Computed values

With r2SCAN meta-GGA, we obtain for the (1 1 0) surface of Co2Al (P4/mmm, tetragonal) a surface formation energy of 2.22 J/m².
Calculations on LaMn4Si2 (P4_2/mnm, tetragonal) with r2SCAN meta-GGA yield a largest atomic magnetic moment of 3.66 Bohr magnetons, a magnetic polarization J of 0.00 T, an absolute spin polarisation at the Fermi level of 0.00 % and an E(lowest non-FM order) − E(FM) of -198 meV per magnetic atom.
With r2SCAN meta-GGA, we obtain for Bi6Zn2Ru8O27 (C2, monoclinic) an elastic shear modulus of 75 GPa and a Young's modulus of elasticity of 190 GPa.
Calculations on zincblende CdS (F-43m, cubic) with HSE06 hybrid DFT yield a calculated band gap Eg of 2.10 eV. In the lab, it shows a band gap of 2.5 eV (cubic, direct).
With r2SCAN meta-GGA, we obtain for Ba5Ru2O9(O2) (C2/c, monoclinic) a largest atomic magnetic moment of 1.42 Bohr magnetons, a magnetic polarization J of 0.00 T and an E(lowest non-FM order) − E(FM) of -36 meV per magnetic atom.
Calculations on CrO2 (Pnma, orthorhombic) with r2SCAN meta-GGA yield a net spin moment of 0.67 μ_B/atom. In experiments on CrO2 (rutile, P42/mnm), the saturation moment per atom is 0.67 μB (magnetization).
With r2SCAN meta-GGA, we obtain for Fe8Co2Cu (C2/m, monoclinic) a net spin moment of 2.30 μ_B/atom.
With HSE06 hybrid DFT, we obtain for Zn2Cr3O8 (P6_3mc, hexagonal) a calculated minimum direct band gap of 2.02 eV, a ρ_calc of 5.10 g/cm3 and a formation energy with respect to competing phases of 120 meV per atom.
With r2SCAN meta-GGA, we obtain for the (1 0 1) surface of AgSn2Te3 (Immm, orthorhombic) a work function φ of 4.67 eV.
With r2SCAN+rVV10, we obtain for AgBiSBr2 (Cmcm) a ρ_calc of 6.54 g/cm3, a formation energy with respect to competing phases of -3 meV per atom and a crystal binding energy relative to isolated atoms of 2.92 eV atom⁻¹.
Calculations on Ti2CS (P6_3/mmc, hexagonal) with r2SCAN meta-GGA yield a formation energy of -1.43 eV atom⁻¹.
With the Wannier-Mott model (on r2SCAN's masses and permittivity), we obtain for InGeSe3 (P-31m, trigonal) (remark: by the Wannier-Mott model) a calculated exciton binding energy included in the optical gap of 0.03 eV.
With r2SCAN+rVV10, we obtain for Li2CaI4 (C2/m, monoclinic) an incompressibility of 15 GPa.
With r2SCAN meta-GGA, we obtain for RbKSiO3 (C2/m, monoclinic) a ρ_calc of 3.24 g/cm3, a formation energy with respect to competing phases of 21 meV per atom and a crystal binding energy relative to isolated atoms of 4.96 eV atom⁻¹.
With r2SCAN meta-GGA, we obtain for the (1 0 0) surface of BaLu2Te4 (Pnma, orthorhombic) an ionization energy of 4.41 eV.
With r2SCAN+rVV10, we obtain for SiNF (Pmn2_1, orthorhombic) an average volume per atom of 11.2 Å^3/atom.
Calculations on tetragonal WSi2 with r2SCAN meta-GGA yield a formation energy of -0.31 eV atom⁻¹. In the lab, it shows a formation enthalpy of -91.8 kJ/mol.
With QSGW with the vertex, we obtain for Sr2AuSb (Fm-3m, cubic) a quasiparticle band gap from QSGW including vertex corrections of 1.05 eV and a minimum direct band gap from QSGW with vertex corrections of 1.18 eV.
Calculations on Na2SnSe3 (P2_1/c, monoclinic) with r2SCAN+rVV10 yield an average volume per atom of 27.3 Å^3/atom.
With HSE06+D3, we obtain for C7H2N2S2F3 (P-1, triclinic) a calculated band gap Eg of 1.90 eV.
Calculations on C4N4S3 (Pbcn, orthorhombic) with diffusion Monte Carlo on cohesion (with LDA's fixed nodes) yield a cohesive energy E_coh from diffusion quantum Monte Carlo of 4.69 eV atom⁻¹.
With r2SCAN meta-GGA, we obtain for the (1 1 4) surface of Si2BP (I2_12_12_1, orthorhombic) a surface formation energy of 1.59 J/m².
With r2SCAN meta-GGA, we obtain for ZrAl3-type Pd3In (I4/mmm, tetragonal) a ρ_calc of 11.26 g/cm3, a formation energy with respect to competing phases of -23 meV per atom, a crystal binding energy relative to isolated atoms of 4.17 eV atom⁻¹ and a DOS at the Fermi level of 0.19 per eV per atom.
Calculations on Ta5Mo6Fe (Immm) with r2SCAN meta-GGA yield an elastic shear modulus of 90 GPa and a Young's modulus of elasticity of 239 GPa.